PBE run on monoclinic PtPdNi2SiGe3 (Pm) (remark: doubtful: it includes the strain energy of another functional's geometry) finished: mixing enthalpy with respect to Pm PtPdNi2Ge4 and Pm PtPdNi2Si4 = 8.345 meV/atom